compound & functional & adatom–Ni bond length (shortest) at the most stable site [Å] & vertical distance above the outermost atom of the clean surface, at the minimum-energy site [Å] & net atomic charge from Bader analysis at the most stable site [e] & adatom local spin magnetic moment, magnitude, by Hirshfeld analysis at the energetically most favorable site [μB] & ΔE$_{hcp}$-fcc [eV] \\
\hline
C adatom on Ni(111) & RPBE & 1.77 & 0.99 & -0.57 & 0.03 & -0.056 \\